Crystal & Space group & Case & Method & Remark & Total energy with respect to the Fm-3m-ordered phase [meV per atom] \\
\hline
TiCo2Ge & P42/mmc, #131 & - & SOGGA & doubtful: it includes the strain energy of another functional's geometry & 189.1 \\
Pd2AuTl & P42/mmc, #131 & - & DFT (PBEsol) & doubtful & 31.03 \\
TiMoCo6 & P4/mmm, #123 & ordered P4/mmm structure with 67% unlike-atom pairs & GAM & doubtful: it includes the strain energy of another functional's geometry & -4.918 \\
NbWMn2 & P4/mmm & P4/mmm order with 33% unlike pairs & RPA@r2SCAN & - & 3.816 \\
ScCo2Sn & Pm-3m, #221 & - & HSE12s & doubtful: it includes the strain energy of another functional's geometry & 209.2 \\
MgSnF6 & P4/mmm, #123 & ordered P4/mmm structure with 67% unlike-atom pairs & HSEsol & doubtful: it includes the strain energy of another functional's geometry & 84.29 \\
NbRu2Al & P4/mmm, #123 & ordered P4/mmm structure with 33% unlike-atom pairs & PET-OMat-S (machine-learned potential) & - & 65.94 \\
Sr2FeMoO6 & P4/mmm, #123 & ordered P4/mmm structure with 67% unlike-atom pairs & MACE-MPA-0 (machine-learned potential) & - & 28.41 \\
Cs2KTbCl6 & P4/mmm, #123 & ordered P4/mmm structure with 67% unlike-atom pairs & PET-OMat-S (machine-learned potential) & - & 50.24 \\
CeLi2In & P4/mmm, #123 & ordered P4/mmm structure with 67% unlike-atom pairs & PET-OMat-S (machine-learned potential) & - & 214.7 \\
Ba2LuBiO6 & P4/mmm, #123 & ordered P4/mmm structure with 67% unlike-atom pairs & DFT (PBEsol) & - & 35.85 \\
HgSnBi2 & P42/mmc, #131 & - & r2SCAN+SOC & doubtful: it includes the strain energy of another functional's geometry & 18.08 \\
ordered Hf3Zr0.5Ti0.5N & P4/mmm, #123 & ordered P4/mmm structure with 33% unlike-atom pairs & r2SCAN+SOC & doubtful: it includes the strain energy of another functional's geometry & -7.885 \\
ordered Pt3Al0.5In0.5 & P4/mmm, #123 & ordered P4/mmm structure with 67% unlike-atom pairs & HSE06 hybrid DFT & doubtful: it includes the strain energy of another functional's geometry & -12.43 \\
Sr2TiRuO6 & P4/mmm, #123 & ordered P4/mmm structure with 33% unlike-atom pairs & HSE06 hybrid DFT & doubtful: it includes the strain energy of another functional's geometry & 64.27 \\
HfAgF6 & P4/mmm & P4/mmm order with 33% unlike pairs & r2SCAN-L & doubtful: it includes the strain energy of another functional's geometry & 72.69 \\
MgNi2Ga & Pm-3m, #221 & - & optB86b-vdW & doubtful: it includes the strain energy of another functional's geometry & 8.704 \\
Sc2RuAu & P4/mmm, #123 & - & DFT (PBEsol) & doubtful & -64.90 \\
Co2MnGa & P4/mmm & P4/mmm order with 33% unlike pairs & SOGGA & doubtful: it includes the strain energy of another functional's geometry & 82.80 \\
Sr2HgSn & P4/mmm, #123 & ordered P4/mmm structure with 67% unlike-atom pairs & GAM & doubtful: it includes the strain energy of another functional's geometry & 34.67 \\
Sr2HfNiO6 & P4/mmm, #123 & ordered P4/mmm structure with 67% unlike-atom pairs & MACE-MPA-0 (machine-learned potential) & - & 10.60 \\
ordered PbHf0.5Ti0.5O3 & P4/mmm, #123 & ordered P4/mmm structure with 67% unlike-atom pairs & HSE06 hybrid DFT & - & 12.72 \\